First-principles data

1. LuGaGe (P-6m2): DFT-PBE density of states within about 0.2 eV of the Fermi energy 0.296 states/eV per atom, Fermi-surface average of vF 6.341 10⁵ m/s
2. TaCrSiC (P-3m1), at 15 GPa: DFT-r2SCAN density of states within about 0.2 eV of the Fermi energy 0.629 states/eV per atom
3. NbSe2, sheet, +0.5% uniaxial strain in its plane, at right angles to a shortest lattice vector: DFT-PBE density of states within about 0.2 eV of the Fermi energy 0.910 states/eV per atom, ΔE vs. the undeformed cell 0.170 meV/atom, 2D uniaxial stress σ (positive in tension) 0.389 N/m
4. Ge2Ga2Te5 (P-3m1): DFT (LDA) density of states within about 0.2 eV of the Fermi energy 0.355 states/eV per atom, C11 61.14 GPa, C12 51.19 GPa, C13 29.87 GPa, C33 48.01 GPa, C44 -1.73 GPa
5. VMo2TaC4 (R3m), -4.5% biaxial strain in the (10-10) plane, other dimensions held: DFT-PBE density of states within about 0.2 eV of the Fermi energy 0.481 states/eV per atom, ΔE vs. the undeformed cell 110.9 meV/atom, average in-plane stress (σxx + σyy)/2 (tensile > 0) -42.67 GPa
6. HfZrN2 (R-3m), -1.5% biaxial strain in the (0001) plane: PW91 density of states within about 0.2 eV of the Fermi energy 0.305 states/eV per atom, Fermi-surface average of vF 8.306 10⁵ m/s, ΔE vs. the undeformed cell 8.088 meV/atom, average in-plane stress (σxx + σyy)/2 (tensile > 0) -7.335 GPa
7. WMoC2 (P63/mmc): DFT-PBE density of states within about 0.2 eV of the Fermi energy 0.283 states/eV per atom
8. ordered VTa0.5Nb0.5C2 (C2/m): DFT-PBEsol density of states within about 0.2 eV of the Fermi energy 0.423 states/eV per atom
9. CsCl-type YZn, at 2 GPa: PBE+SOC density of states within about 0.2 eV of the Fermi energy 1.125 states/eV per atom, Fermi-surface average of vF 2.975 10⁵ m/s
10. FeB-type YPt: DFT-PBEsol density of states within about 0.2 eV of the Fermi energy 0.570 states/eV per atom, Tm 1915 K; vs measured: melting point = 1595 °C
11. Ir2PtNiSi4 (Pm): DFT-PBE density of states within about 0.2 eV of the Fermi energy 0.242 states/eV per atom
12. gray tin (elemental tin): DFT-PBEsol density of states within about 0.2 eV of the Fermi energy 0.074 states/eV per atom
13. AuCuPb4Sn4 (C2): rSCAN density of states within about 0.2 eV of the Fermi energy 0.448 states/eV per atom
14. InGaAsBi (Pmm2), +2.4% biaxial strain in the (100) plane: revTPSS density of states within about 0.2 eV of the Fermi energy 0.179 states/eV per atom
15. B2 HfCo: DFT-r2SCAN (remark: doubtful) density of states within about 0.2 eV of the Fermi energy 0.397 states/eV per atom, Fermi-surface average of vF 5.632 10⁵ m/s, degree of spin polarisation around EF 63.61 %
16. Mo3Ru3P2 (Pm): DFT (LDA) density of states within about 0.2 eV of the Fermi energy 0.763 states/eV per atom
17. LuCoTeSe (P3m1), on the lattice of ScCoTeSe: DFT-PBE density of states within about 0.2 eV of the Fermi energy 0.648 states/eV per atom, Fermi-surface average of vF 3.491 10⁵ m/s
18. Ru2Cl3Br3 (Amm2), +2% uniaxial strain along [100]: rev-vdW-DF2 density of states within about 0.2 eV of the Fermi energy 0.768 states/eV per atom, ΔE vs. the undeformed cell 2.667 meV/atom, uniaxial stress (+ tensile, − compressive) 1.842 GPa
19. VSnPtSe6 (P3m1), +2% biaxial strain in the (0001) plane, other dimensions held: DFT-r2SCAN density of states within about 0.2 eV of the Fermi energy 0.379 states/eV per atom, degree of spin polarisation around EF 75.97 %, largest single-site spin moment (m_max) 1.749 μB
20. Sr2HgH6 (I4/mmm): AM05 density of states within about 0.2 eV of the Fermi energy 0.041 states/eV per atom
21. CoPd2Ni (Cmmm): DFT-PBEsol density of states within about 0.2 eV of the Fermi energy 1.455 states/eV per atom, Fermi-surface average of vF 2.446 10⁵ m/s, degree of spin polarisation around EF -75.99 %, largest single-site spin moment (m_max) 1.973 μB
22. alpha-Zr (P63/mmc): WC density of states within about 0.2 eV of the Fermi energy 1.017 states/eV per atom
23. SrPtIn2 (Cmcm), +4.5% shear strain between [001] and [100]: LDA (VWN) density of states within about 0.2 eV of the Fermi energy 0.447 states/eV per atom
24. Fe2SeTe (P-6m2), on the lattice of Cd2SeTe: DFT-PBE density of states within about 0.2 eV of the Fermi energy 1.206 states/eV per atom, Fermi-surface average of vF 1.600 10⁵ m/s, degree of spin polarisation around EF -38.15 %, largest single-site spin moment (m_max) 3.238 μB
25. ordered Nb0.5Ta0.5Si (P4/mmm), on the lattice of HfTaSi2: r2SCAN+rVV10 density of states within about 0.2 eV of the Fermi energy 0.616 states/eV per atom, Fermi-surface average of vF 5.754 10⁵ m/s
26. CSi7 (R3), -1.5% uniaxial strain along [11-20]: DFT-PBE density of states within about 0.2 eV of the Fermi energy 0.142 states/eV per atom, ΔE vs. the undeformed cell 1.895 meV/atom, uniaxial stress (+ tensile, − compressive) -2.536 GPa
27. TiNiGeSi (Pm), +1.6% biaxial strain in the (001) plane, other dimensions held: DFT-PBEsol density of states within about 0.2 eV of the Fermi energy 0.632 states/eV per atom, ΔE vs. the undeformed cell 6.568 meV/atom, average in-plane stress (σxx + σyy)/2 (tensile > 0) 4.617 GPa
28. RuNiAl2 (P4/mmm), -0.5% uniaxial strain along [100]: revPBE density of states within about 0.2 eV of the Fermi energy 0.346 states/eV per atom, Fermi-surface average of vF 5.340 10⁵ m/s
29. W2SnS5Se, sheet: DFT-PBEsol density of states within about 0.2 eV of the Fermi energy 0.230 states/eV per atom
30. Zr2TaNbN4 (Pmm2), +2% biaxial strain in the (001) plane, other dimensions held: LDA (VWN) density of states within about 0.2 eV of the Fermi energy 0.341 states/eV per atom
31. MnFePt6 (P4/mmm), +1.6% biaxial strain in the (100) plane: DFT-PBE density of states within about 0.2 eV of the Fermi energy 0.799 states/eV per atom, degree of spin polarisation around EF 3.51 %, largest single-site spin moment (m_max) 3.801 μB
32. tungsten mononitride (WN) (P-6m2), on the lattice of WC: RPBE density of states within about 0.2 eV of the Fermi energy 0.526 states/eV per atom, Fermi-surface average of vF 6.757 10⁵ m/s